Formula & Symmetry & Case & Method & Remark & Result \\
\hline
SrCaMg2Ag4 & Pmm2 & - & LAK & doubtful: it includes the strain energy of another functional's geometry & energy relative to the composition-weighted average of SrCaAg$_{6}$ and SrCaMg$_{6}$ in their Pmm2 forms -50.92 meV per atom \\
(11$\bar{2}$0) Sn$_{2}$AgAuCo surface & P3m1 & 4.3 Å thin film & r²SCAN & - & magnetization M 0.31 μ_B/atom \\
(111) Al$_{2}$Y$_{6}$C surface & Fm$\bar{3}$m & 11.1 Å thin film & r²SCAN & - & surface energy 1.07 J/m2 \\
CoAlCl6 & C2 & sheet, 3 layers & HSE & - & theoretical energy gap 3.53 eV \\
In2BAs3 & P3m1 & Cd substituting for In (site 4 of 4), 1 in 16 & DFT-LDA & doubtful: it includes the strain energy of another functional's geometry & substitution energy E$_{sub}$ 0.37 eV \\
In$_{3}$PAs$_{2}$ & Pm & $\mathrm{Fe_{In}}$ (site 3 of 6), Fe doping level: 16.7% & r²SCAN+rVV10 & doubtful: the moment doesn't fit the electron count, so bands are partly filled on this k-mesh & total spin magnetic moment of the cell 4.127 μB; highest spin magnetic moment among all atomic sites 3.411 μB \\
Pt3Au & Pmmm & - & GGA-PBEsol & - & near-Fermi-level density of states (DOS, window half-width ≈ 0.2 eV) 1.425 states/eV per atom; mean carrier speed at the Fermi energy 3.083 10⁵ m/s \\
Nb8Ni & I4/mmm & (100) surface, 19.1 Å film & r²SCAN+rVV10 & - & surface energy 2.92 J/m2 \\